Task: estimate the DFT-PBEsol result for Ag₂CaLi₂As₂ (space group R3̄m, #166).
Answer: electronic DOS in a window of about ±0.4 eV centered on the Fermi energy 0.118 states/eV per atom

Task: estimate the DFT-r2SCAN result for FeBi₂MnO₆ (space group R3̄, #148).
Answer: electronic DOS in a window of about ±0.4 eV centered on the Fermi energy 0.198 states/eV per atom, spin polarisation of the electronic states near the Fermi level -33.89 % and maximum atom-resolved spin moment 3.602 Bohr magnetons

Task: estimate the DFT-r2SCAN result for Sc10Ga3As3 (space group P-62m) (remark: doubtful: the average over energy may be far from the value at the Fermi level itself, and can even change the other way).
Answer: electronic DOS in a window of about ±0.4 eV centered on the Fermi energy 0.632 states/eV per atom

Task: estimate the r2SCAN+SOC result for the point defect V_Au× in InAg₂Au (space group I4/mmm, #139) (cell size N_atoms = 36).
Answer: electronic DOS in a window of about ±0.4 eV centered on the Fermi energy 0.292 states/eV per atom

Task: estimate the DFT-HSE06 result for the point defect Ag_Pd (next to 12 Pd) in Pd₇Mn (space group Fm3̄m, #225) (1 out of 28) (remark: not the ground state).
Answer: electronic DOS in a window of about ±0.4 eV centered on the Fermi energy 0.510 states/eV per atom, spin polarisation of the electronic states near the Fermi level -63.22 %, net spin magnetisation per cell 27.34 Bohr magnetons and maximum atom-resolved spin moment 4.521 Bohr magnetons

Q: What does DFT (LDA) give for the point defect V_Co× in Ga₅Co (space group I4/mcm, #140) (cell size N_atoms = 24)?
A: The electronic DOS in a window of about ±0.4 eV centered on the Fermi energy is 0.361 states/eV per atom.

Task: estimate the DFT-PBEsol result for Zr substituting for Al in Ta4AlC3 (space group P63/mmc) (12.5% Zr).
Answer: electronic DOS in a window of about ±0.4 eV centered on the Fermi energy 0.319 states/eV per atom

Task: estimate the DFT-r2SCAN result for the point defect Hᵢ× in Ga₂Ba₃ (space group P4/mbm, #127) (cell size N_atoms = 40).
Answer: electronic DOS in a window of about ±0.4 eV centered on the Fermi energy 1.070 states/eV per atom

Task: estimate the TM result for Ta substituting for Ir in Nb3Ir (space group Pm-3n) (1 in 8).
Answer: electronic DOS in a window of about ±0.4 eV centered on the Fermi energy 0.753 states/eV per atom

Q: What does DFT-r2SCAN give for the point defect Sb_Co (6-fold site) in Co₇Ti₄Ge₆ (space group Im3̄m, #229) (1 out of 14)?
A: The electronic DOS in a window of about ±0.4 eV centered on the Fermi energy is 0.631 states/eV per atom, the spin polarisation of the electronic states near the Fermi level is -3.69 % and the maximum atom-resolved spin moment is 1.323 Bohr magnetons.

Task: estimate the r2SCAN+rVV10 result for the point defect Ca_Sr in Cu₄Ni₄Sr₃ (space group I4̄2m, #121) (1 out of 9) (remark: doubtful: the average over energy may be far from the value at the Fermi level itself, and can even change the other way).
Answer: electronic DOS in a window of about ±0.4 eV centered on the Fermi energy 0.714 states/eV per atom

Q: What does TM give for a neutral Mg vacancy (next to 6 Mg and 8 Rh) in Mg3TiRh4 (space group R-3m) (32-atom cell)?
A: The electronic DOS in a window of about ±0.4 eV centered on the Fermi energy is 0.463 states/eV per atom.